Calculated properties

- scandium trialuminide [Pm-3m], Ti solute, rich limits set by the pure elements or spontaneous vacancies, ignoring other compounds: r2SCAN meta-GGA (remark: this method missed its lab check; this route is in doubt) equilibrium activation energy for diffusion by the Al vacancy mechanism, relative to its most stable site (Al-rich limit) 4.86 eV, equilibrium activation energy for diffusion by the Al vacancy mechanism, relative to its most stable site (Sc-rich limit) 2.03 eV
- TiAl3 [I4/mmm], dissolved Mn, rich limits set by the pure elements or spontaneous vacancies, ignoring other compounds: RPBE on r2SCAN geometries (remark: the same calculation in r2SCAN missed its lab check; this route is in doubt) equilibrium activation energy for diffusion by the Al vacancy mechanism, relative to its most stable site (Ti-rich limit) 2.52 eV, equilibrium activation energy for diffusion by the Al vacancy mechanism, relative to its most stable site (Al-rich limit) 4.44 eV
- copper dialuminide [I4/mcm], Ge solute, rich limits set by the pure elements or spontaneous vacancies, ignoring other compounds: PBEsol on r2SCAN geometries (remark: the same calculation in r2SCAN missed its lab check) equilibrium activation energy for diffusion by the Al vacancy mechanism, relative to its most stable site (Cu-rich limit) 1.88 eV, equilibrium activation energy for diffusion by the Al vacancy mechanism, relative to its most stable site (Al-rich limit) 2.14 eV